DFT results

Q: What does r²SCAN+rVV10 give for SbBr (P21/m)?
A: The volume is 33 Å³/atom.

Task: estimate the r²SCAN+U result for Y$_{4}$MnN$_{5}$ (yttrium manganese nitride) (C2/m, no. 12).
Answer: volume 14 Å³/atom

Q: What does HSE06+D3 give for CoHfS$_{3}$ (cobalt hafnium sulfide) (P2$_{1}$/m, no. 11)?
A: The volume is 19 Å³/atom.

Q: What does r2SCAN give for GdO2 (C2/m)?
A: The volume is 13 Å³/atom.

Task: estimate the r2SCAN result for TaRhZn (P4/mmm).
Answer: volume 15 Å³/atom

Task: estimate the r2SCAN result for Sc$_{2}$RhO$_{5}$ (scandium rhodium oxide) (C2/m, no. 12).
Answer: volume 13 Å³/atom

Q: What does r²SCAN+rVV10 give for Cu(OH)Br (P4$_{1}$2$_{1}$2, no. 92)?
A: The volume is 15 Å³/atom.

Task: estimate the r2SCAN result for Sr$_{2}$LaSi (strontium lanthanum silicide) (P2$_{1}$/c, no. 14).
Answer: volume 40 Å³/atom

Task: estimate the r²SCAN+D4 result for La$_{2}$PtBiSb (lanthanum platinum bismuth antimonide) (P$\bar{6}$m2, no. 187).
Answer: volume 31 Å³/atom

Q: What does r2SCAN give for Ni$_{2}$CuC$_{2}$ (nickel copper carbide) (P$\bar{3}$m1, no. 164)?
A: The volume is 10 Å³/atom.

Q: What does r2SCAN give for BaRh$_{2}$SiS$_{6}$ (P1, no. 1)?
A: The volume is 22 Å³/atom.

Task: estimate the HSE06 result for Cs$_{2}$ZnGe$_{4}$S$_{10}$ (I$\bar{4}$, no. 82).
Answer: volume 31 Å³/atom